Simulation summary

crystal, space group, case, functional, remark, mean radial displacement of the defect's first coordination shell (positive outward) [Å], maximum host-atom displacement [Å]
CaSeO4, I41/a, "neutral O vacancy, 24-atom cell", r2SCAN meta-GGA, -, -0.115, 0.213
Pd3Cu13, Amm2, "neutral Pd_Cu center (site 3 of 7), supercell of 32 atoms", r2SCAN meta-GGA, -, 0.035, 0.058
Ta5W4Pd, P4/mmm, "neutral W vacancy (8-fold site), 40-atom cell", r2SCAN meta-GGA, -, -0.039, 0.040
Ta2Pd9Ga, P4/mmm, "neutral V_Pd center (site 4 of 4), supercell of 24 atoms", r2SCAN meta-GGA, -, -0.051, 0.135
CsLiMgS2, I-4m2, "neutral V_Cs center, supercell of 25 atoms", r2SCAN meta-GGA, -, -0.034, 0.209
ordered Cd0.5Hg0.5Se0.75Te0.25, P3m1, "neutral Hg_Cd center (next to 1 Se and 3 Te), supercell of 32 atoms", r2SCAN meta-GGA, -, 0.013, 0.018
Cd5S4Se, I-4, "neutral Cd vacancy (next to 4 S), 30-atom cell", r2SCAN meta-GGA, -, -0.044, 0.061
MnFeCoNi, I-4m2, "neutral Mn_Co center, supercell of 32 atoms", DFT (PBEsol), doubtful, 0.003, 0.013
CaCoGa4, Pmma, "neutral Co vacancy, 24-atom cell", r2SCAN meta-GGA, -, -0.006, 0.270
Nb3W4Mo, P4/mmm, "neutral W_Nb center (site 1 of 2), supercell of 32 atoms", r2SCAN meta-GGA, -, -0.020, 0.021
ordered Ga0.25Al0.75Sb, Pmm2, "neutral Ga_Al center (site 1 of 2), supercell of 32 atoms", r2SCAN meta-GGA, -, -0.011, 0.011
ordered HfTa1.5Nb0.5C3, P-1, "neutral Ta_Hf center, supercell of 24 atoms", r2SCAN meta-GGA, -, -0.032, 0.035
ZrCu4Al8, Immm, "neutral Al vacancy (site 3 of 4), 26-atom cell", r2SCAN meta-GGA, -, -0.081, 0.394
DyFe4Cu3O12, Im-3, "neutral V_Cu center, supercell of 40 atoms", DFT (PBEsol), -, 0.070, 0.077
SnSi6Ge7, Cm, "neutral Si vacancy (site 4 of 6), 42-atom cell", r2SCAN meta-GGA, -, -0.245, 0.509
ordered CdS0.5Se0.125Te0.375, P1, "neutral V_Cd center (site 8 of 8), supercell of 32 atoms", r2SCAN meta-GGA, -, 0.026, 0.195